Computed values

* Ta2Si (space group I4/mcm): r2SCAN + Boltzmann transport (remark: this method missed its lab check) phonon-limited electrical resistivity along a at 673 K 104 μΩ-cm, c-axis phonon-limited resistivity at 673 K 64.8 μΩ-cm, direction-averaged phonon-limited resistivity at 673 K 86.8 μΩ-cm
* the gas-phase reaction MoI3 → MoI2 + I: PBE0-D3(BJ) (remark: not checked against measurements) enthalpy of reaction at 298 K 250.0 kJ mol⁻¹, entropy of reaction at 298 K and 1 bar 137 J/(mol K)
* SiF4 on a TiN(111) slab whose next N layer is fully exchanged for O, adsorbed as the whole molecule, 1.08 per square nanometre: r2SCAN+rVV10 (remark: an idealized termination) E_def(surface) 0.00 eV, energy cost of distorting the adsorbate from its free geometry to its adsorbed geometry 0.01 eV, adsorbate-surface interaction energy relative to the deformed fragments -0.34 eV, E_c^nl contribution to E_ads -0.22 eV, ΔZPVE upon adsorption 0.01 eV, maximum harmonic frequency of the adsorbate 1018 cm-1
* Al2Au (space group Fm-3m), interstitial F atom, lowest-energy site, F coordinated by 2 Al, F from HF with H2 released: r²SCAN (remark: not checked against measurements) dissolution energy neglecting zero-point vibrations 0.83 eV, ZPE-corrected solution energy 0.77 eV
* a (001) superlattice of rutile TiO2 and GeO2, 1 and 1 cation planes in turn, stress-free, space group Cmmm, the ideal rutile cell's axes a ≤ b, single domain at 0 K and fixed strain: r2SCAN+rVV10 with PBEsol's Born charges and ε∞ (remark: this method missed its lab check; undoped rutile TiO2 comes out much too soft) finite-field dielectric constant along the stacking direction between ±1 MV/cm 93.8, field-induced out-of-plane polarization at 1 MV/cm 8.22 μC/cm2, stored energy density at an out-of-plane field of 1 MV/cm 3.97 J/cm³
* scission of CH2CHCH* into CH2CHC* and H* on the (011) face of PtSi terminated by Si (axes b < a < c): harmonic transition-state theory on rev-vdW-DF2 (remark: this method missed its lab check on barriers) log10 k_f(200 °C) in s⁻¹ -9.0, log10 k_f(300 °C) in s⁻¹ -5.2, log10 k_f(400 °C) in s⁻¹ -2.5, log10 of the reverse reaction rate per site in s⁻¹ at unit coverages and 300 °C 3.5
* Pd2Si (space group P-62m), freestanding [0001]-oriented nanowire, 0.45 nm in diameter,, 4 atoms/cell, cell formula Pd2Si2, 300 K, I ∥ wire axis: RPBE on rescaled r2SCAN geometries (remark: not checked against measurements; partly reconstructed from the ideal cut) ballistic quantum conductance at ΔE_F = -0.2 eV 0.411 G₀, ballistic quantum conductance at ΔE_F = -0.1 eV 0.0130 G₀, ballistic quantum conductance at ΔE_F = +0.1 eV 0.0280 G₀, ballistic quantum conductance at ΔE_F = +0.2 eV 0.795 G₀
* chlorine-assisted activation H2* + Cl* → HCl* + H* on Ru(0001) precovered with 6.9 Cl per nm², 1.02 nm² surface supercell: optB88-vdW//rev-vdW-DF2 (remark: not checked against measurements; an adsorbed state may be short-lived) reaction energy relative to isolated adsorbed species, without coadsorbate interactions 0.25 eV
* a vacancy of O at the 180° domain wall on (010) in polar orthorhombic (Pca21) Hf0.5Zr0.5O2, with the tetragonal pattern reversed and the polar layers in register, which is locally Pbca, cations ordered in planes that alternate along c, at +1% biaxial strain across the polar axis, charge 0, defect at (0.25, 0.75, 0.25) of the non-polar parent's cell, 3-fold O site, one defect per 53 Å² of wall, wall moving with oxygen crossing the cation plane: r2SCAN on r2SCAN+rVV10 geometries (remark: not checked against measurements) E_a for the wall step through the defect, easier direction 0.768 eV, energy barrier for the domain wall to step through the defect in the harder direction 0.823 eV, overall migration barrier of the domain wall past the defect in the easier direction 0.857 eV, highest overall energy barrier for domain-wall motion past the defect in the harder direction 0.868 eV, domain-wall motion barrier without the defect, for the same wall area 0.820 eV
* Ga dangling bond with two As and one O back-bond near the Al2O3/cation-terminated In0.5Ga0.5As(001) interface, 0.5 Å into the In0.5Ga0.5As from interface 1, the upper cation-terminated (001) face of In0.5Ga0.5As against Al2O3, total charge +1, reaction: Ga-H + H in a bond of the channel → bare Ga + H2: r²SCAN (remark: one path at one site in one model; the bonds that change differ from those named; the reactants have a lower arrangement; not checked against measurements) activation energy of the forward reaction 0.75 eV
* polar o-HfO2 co-doped on the cation sublattice with Ga (12.5%) and Nb (12.5%), cell relaxed to zero stress, single Hf24Ga4Nb4O64 SQS, all units switched together via the tetragonal structure: GGA-PBEsol (remark: the same calculation in r2SCAN+rVV10 missed its lab check; the tetragonal structure is distorted; real films switch at far lower fields) forward intrinsic coercive field (maximum-slope estimate from the switching path) 6.1 MV/cm, E_c (intrinsic, max. path slope, backward) 18.1 MV/cm
* amorphous Al2O3 on amorphous InGaZnO4, O atom (bonded to 1 Al at 1.80 Å, 1 Ga at 1.83 Å and 1 In at 2.14 Å; 2.6 Å from the defect's centre; 0.4 Å into the amorphous Al2O3 from the interface) at an O vacancy with added F (charge +1; 2.3 Å into the amorphous Al2O3 from the interface) in a stack: r2SCAN ΔSCF on HSE06 geometries (remark: atoms' shifts narrowly missed their lab check; one small model of the interface; the band offset between the layers probably has the wrong sign) E_B − ⟨E_B⟩ for O 1s (average taken inside the amorphous InGaZnO4 without the defect) 0.78 eV
* gas-phase dissociation n-C6H14 → CH3CHCH2CH2CH2CH3 + H, parent molecule: hexane: PBE0-D3(BJ)//ωB97X-D3(BJ) (remark: not checked against measurements) energy required to break the bond at T = 0 K 3.99 eV
* gas-phase dissociation GeCpCl3⁻ → GeCpCl2⁻ (rearranged) + Cl: ωB97M-V//ωB97X-D3(BJ) (remark: not checked against measurements) E_diss at 0 K 1.90 eV
* gas-phase reaction Ti(CH3CH(CH3)O)4 → TiH(CH3CH(CH3)O)3 + CH3C(CH3)O: r2SCAN+rVV10//PBE0-D3(BJ) (remark: not checked against measurements) enthalpy of reaction at 298 K 207.6 kJ mol⁻¹
* gaseous SnCl(NMe2)2, name: chlorobis(dimethylamido)tin: binary-encounter-Bethe (BEB) theory on Hartree-Fock orbitals with an ωB97M-V threshold (remark: not checked against measurements; its ionization threshold is unsure) peak electron-impact total ionization cross section (TICS) 22.1 Å², electron impact energy at maximum σ_ion 72 eV
* Pt(111) (clean surface), full inhibitor layer of bis(dimethylamino)dimethylsilane (bound by SiMe2(NMe2)2 → SiC6H17N2* + ½ H2), in-plane cell area 1.67 nm², areal density of 1.2 molecules/nm²: r2SCAN+rVV10 (remark: another form might fill its gaps) maximum gap diameter in the layer after loss of its most weakly bound molecule 7.9 angstrom, θ_vdW 0.64, diameter of the largest pinhole in the layer 6.0 angstrom, average height of each molecule's highest atom above the surface 5.2 angstrom
* amorphous In-Ga oxide (In:Ga = 1:2), O atom (bonded to 1 In and 1 Ga; to 1 In and 2 Ga without the defect; 3.39 Å from the defect) at an O vacancy (charge +2; the missing O was bonded to 1 In and 2 Ga; nearest metals In at 1.9 Å, Ga at 2.0 Å, Ga at 2.1 Å, In at 3.3 Å and In at 3.4 Å): r²SCAN (remark: not checked against measurements; a learned potential made the glass; includes a lasting rearrangement of the glass; without the cell's charged background, about 0.2 eV higher per unit of positive charge; with the core hole its sign may differ) initial-state O 1s core-level binding energy shift relative to the O average in the defect-free film -0.26 eV, initial-state contribution to the O 1s binding energy shift, referenced to the same atom with no defect present -0.45 eV
* splitting of W(C2H5)F3* into co-products WF3* and C2H5* on the (110) face of tungsten: harmonic transition-state theory on rev-vdW-DF2 (remark: this method missed its lab check on barriers) log10 k_f(200 °C) in s⁻¹ 7.8, log10 k_f(300 °C) in s⁻¹ 8.8, log10 k_f(400 °C) in s⁻¹ 9.4, log10 of the reverse reaction rate per site in s⁻¹ at unit coverages and 300 °C 4.4
* model native oxide of Cu: Cu2O(100), bridging OH coverage 5.6 per nm², pentakis(dimethylamido)tantalum adsorbed, 1.43 nm² surface unit cell: transition-state theory on optB88-vdW//r2SCAN+rVV10 (remark: not checked against measurements) Arrhenius desorption activation energy of the intact molecule at 250 °C 1.14 eV, log10 of the first-order rate constant for molecular desorption in s⁻¹ at 150 °C 5.2, log10 of the first-order rate constant for molecular desorption in s⁻¹ at 250 °C 7.9, log10 of the first-order rate constant for molecular desorption in s⁻¹ at 350 °C 9.6, log10 of the first-order rate constant for molecular desorption in s⁻¹ at 450 °C 10.8
* SiH3-SnH3 + HO2⁻ reaction in aqueous solution (Si–Sn bond oxidation, SiGeSn cluster model), stepwise oxidation mechanism, 3 additional explicit waters, etchant concentration 1 mol/L: DLPNO-CCSD(T)/CBS//B3LYP-D4 plus ωB97M-V/SMD solvation (remark: this method missed its lab check) Gibbs free energy barrier at 25 °C (largest rise from the reactants or any preceding minimum) 35.0 kJ mol⁻¹, log10 of the reaction rate per bond in 1/s from the Eyring equation at 25 °C with 1 M etchant 6.7
* MgCl2(10-14), reaction Mg(C2H5)* + Cl* + C2H6(g) → Mg(C2H5)2* + HCl(g) at a top Mg atom (originally bonded to 5 Cl), 1.56 nm² cell: RPBE//r2SCAN+rVV10 (remark: not checked against measurements) energy of reaction for ligand uptake 3.06 eV
* gaseous ZnMe(NMe2), name: (dimethylamido)(methyl)zinc: binary-encounter-Bethe (BEB) theory on Hartree-Fock orbitals with an ωB97M-V threshold (remark: not checked against measurements) total electron ionization cross section at 8 eV 0.0930 Å², total electron ionization cross section at 10 eV 0.522 Å², total electron ionization cross section at 12 eV 1.05 Å², total electron ionization cross section at 15 eV 2.26 Å², total electron ionization cross section at 20 eV 5.14 Å², total electron ionization cross section at 30 eV 9.38 Å²
* homogeneous gas-phase protolytic reaction between WOCl4 and HCOOH producing WO(HCOO)Cl3 and HCl: PBE0-D3(BJ)//ωB97X-D3(BJ) (remark: the same calculation in ωB97M-V missed its lab check on activation energies; the saddle lies below the separated products) Δ‡H at 298 K (singlet PES, referenced to separated reactants) -4.2 kJ mol⁻¹